First-principles data

DFT-r2SCAN run on orthorhombic AgPtAuO₄ (Imma, no. 74) finished: principal component of the electric field gradient at the silver site = 8.19 ×10²¹ V/m², electric field gradient asymmetry η at the silver nucleus = 0.22
DFT-r2SCAN run on HfTiCoIr (F-43m) finished: Co spin moment magnitude (with SOC) = 1.64 Bohr magnetons, Ir spin moment magnitude (with SOC) = 0.19 Bohr magnetons, total spin moment (SOC included) = 1.76 μB per formula unit
DFT-r2SCAN run on Sr2MgPd4Sn3 (P-4m2) finished: hyperbolic bandwidth = 0.00 eV, avg. Im ε_inter for λ from 800 to 2500 nm = 33
r2SCAN+rVV10 run on triclinic C₁₀H₁₀BCl₃CuF₄N₂S₂ (P1̄, no. 2) finished: density of states effective mass for electrons = 12 m_0, conduction-band effective DOS at 300 K = 1.1e+21 cm^-3, energy offset of the next same-spin conduction band = 1.15 eV, DOS effective mass m*_DOS (holes) = 18 m_0, 300 K effective density of valence-band states N_V = 1.9e+21 cm^-3, valence-band separation E_v1 − E_v2 within the VBM spin channel = 0.19 eV
r2SCAN+U run on monoclinic BiCrF₅ (C2/c, no. 15) finished: Cr quadrupolar coupling constant C_Q (absolute value) = 15.5 MHz, highest NQR transition frequency for Cr = 7.80 MHz
r2SCAN+rVV10 run on BaIn2Bi2 (P63/mmc) finished: avg. Bader vol. (Ba) = 30.2 Å³, avg. Bader vol. (In) = 31.9 Å³, avg. Bader vol. (Bi) = 46.4 Å³
DFT-r2SCAN run on monoclinic La₂Ru₂Ge (C2/c, no. 15) finished: V/N = 22 Å³/atom
DFT-r2SCAN run on rhombohedral Ba₂Pd₂Zn₁₅ (R3̄m, no. 166) finished: Pd quadrupolar coupling constant C_Q (absolute value) = 23.1 MHz, highest NQR transition frequency for Pd = 6.93 MHz
r2SCAN+rVV10 run on tetragonal LaI₂ (I4/mmm, no. 139) finished: wavelength of the dip in R(λ) = 580 nm, minimum reflectance of the dip = 12 %
DFT-r2SCAN run on cubic perovskite BaRuO3 (Pm-3m) finished: PDOS(E_F) of barium 5d orbitals per eV per atom of Ba = 0.023, PDOS(E_F) of ruthenium 4d orbitals per eV per atom of Ru = 0.83, PDOS(E_F) of oxygen 2p orbitals per eV per atom of O = 0.11
DFT-r2SCAN run on orthorhombic Hf₃Ni₂Ge₃ (Cmcm, no. 63) finished: interband part of Im ε(ω) at a photon energy of 0.5 eV = 47, interband part of Im ε(ω) at a photon energy of 0.75 eV = 33, interband part of Im ε(ω) at a photon energy of 1 eV = 27, interband part of Im ε(ω) at a photon energy of 1.25 eV = 22, interband part of Im ε(ω) at a photon energy of 1.5 eV = 21, interband part of Im ε(ω) at a photon energy of 2 eV = 18
DFT-r2SCAN run on hexagonal HfPdSi (P6̄2m, no. 189) finished: CIELAB lightness = 75, a* = 1, b* = 2, CIELAB chroma C* = 2
DFT-HSE06 run on trigonal Sc₃SBr₄Cl₃ (P3m1, no. 156) finished: calculated E_g (direct) = 3.84 eV, calculated fundamental gap including spin–orbit effects = 3.70 eV, calculated minimum vertical band gap in the presence of SOC = 3.70 eV
DFT-r2SCAN run on tetragonal ZrFeCoSi₂ (I4̄m2, no. 119) finished: V/N = 13 Å³/atom
DFT-r2SCAN run on orthorhombic Zr₃Fe₂Co (Cmmm, no. 65) finished: interband part of Im ε(ω) at a photon energy of 0.5 eV = 25, interband part of Im ε(ω) at a photon energy of 0.75 eV = 16, interband part of Im ε(ω) at a photon energy of 1 eV = 17, interband part of Im ε(ω) at a photon energy of 1.25 eV = 17, interband part of Im ε(ω) at a photon energy of 1.5 eV = 20, interband part of Im ε(ω) at a photon energy of 2 eV = 22
DFT-r2SCAN run on PrPd2Si2 (I4/mmm) finished: avg. Bader vol. (Pr) = 19.4 Å³, avg. Bader vol. (Pd) = 19.0 Å³, avg. Bader vol. (Si) = 16.1 Å³